First-principles data

Formula & Symmetry & Theory & net spin moment [μ_B/atom] \\
\hline
Mn₂Pt & No. 139 & r2SCAN & 0.00 \\
tetragonal BiOI & P4/nmm & vdW-DF-cx & 0.00 \\